According to HSE06, fergusonite YNbO$_{4}$ (under +2.25% shear between [100] and [010]) has a mean electron mass of 1.28 electron masses.
At the PBEsol level, tetragonal KLiWO$_{4}$ in No. 82 shows a mean electron mass of 0.80 electron masses.
At the GLLB-SC level, delafossite AgInO2 in R-3m shows a mean electron mass of 0.33 electron masses.
According to PBEsol, orthorhombic HfO$_{2}$ in No. 60 ([001] axis strained uniaxially by -0.75%) has a mean electron mass of 0.98 electron masses.
According to r2SCAN, triclinic Zr$_{2}$Mo$_{3}$WO$_{16}$ in No. 1 (biaxial ε$_{∥}$ = +1%, (001) plane) has a mean electron mass of 1.85 electron masses.
At the LDA level, monoclinic Ga$_{2}$Al$_{4}$P$_{5}$As in No. 8 (+3% (001) biaxial strain, out-of-plane dimension fixed) shows a mean electron mass of 0.37 electron masses.
At the mBEEF level, In4SiS4 in Cc (remark: doubtful) shows a mean electron mass of 0.26 electron masses.
According to PBEsol, C5RuSe5 in C2/c (at 2 GPa) has a mean electron mass of 4.60 electron masses.
At the HSE06+D3(BJ) level, rhombohedral ZrTeFI in No. 160 shows a mean electron mass of 0.96 electron masses.
At the PBEsol level, monoclinic K$_{2}$Au$_{2}$ZrTe$_{4}$ in No. 5 (remark: doubtful: the gap is so narrow that the bands may be inverted) shows a mean electron mass of 4.12 electron masses.
According to LDA, rhombohedral NaAg$_{2}$ScCl$_{6}$ in No. 146 (remark: doubtful) has a mean electron mass of 2.55 electron masses.
According to GLLB-SC, tetragonal MgCdTe$_{2}$ in No. 115 has a mean electron mass of 0.16 electron masses.
At the r2SCAN level, hexagonal RbPbAs in No. 186 shows a mean electron mass of 0.40 electron masses.
At the HSE12 level, rhombohedral CdAlPTe in No. 160 shows a mean electron mass of 0.16 electron masses.
At the r2SCAN level, half-Heusler ZrPdPb in F-43m shows a mean electron mass of 0.53 electron masses.
At the PBEsol level, lonsdaleite Si (under +2.25% shear between [11-20] and [0001]) (remark: doubtful: the gap is so narrow that the bands may be inverted) shows a mean electron mass of 0.27 electron masses. Measurements on unstrained Si (phase not stated) find an electron mass of 0.19 m_e (smallest effective mass).
At the BLYP level, AlB2N2P in P3m1 (remark: doubtful) shows a mean electron mass of 0.44 electron masses.
At the PBEsol+U level, tetragonal GdAgOSe in No. 129 shows a mean electron mass of 0.18 electron masses.
At the HSE06+D3 level, C16H12Se2 in P21 (remark: doubtful) shows a mean electron mass of 9.21 electron masses.
At the PBEsol level, monoclinic K$_{2}$CaZrSe$_{4}$ in No. 10 shows a mean electron mass of 0.50 electron masses.
According to HSE06+D3(BJ), orthorhombic C$_{6}$H$_{5}$I$_{2}$N in No. 19 (remark: doubtful) has a mean electron mass of 2.11 electron masses.
According to MS0, C6H10Cl4N4Pt in P-1 (at 1 GPa) has a mean electron mass of 2.51 electron masses.
According to PBEsol, rhombohedral Pb$_{2}$STe in No. 160 (biaxial ε$_{∥}$ = +0.5%, (0001) plane) (remark: doubtful) has a mean electron mass of 0.12 electron masses.
At the GFN1-xTB (tight binding) level, WMoSSe3 in Pm (+0.8% uniaxial strain along [010]) (remark: doubtful: it relaxed to a cell whose proportions differ from the given one's by over 8%) shows a mean electron mass of 0.87 electron masses.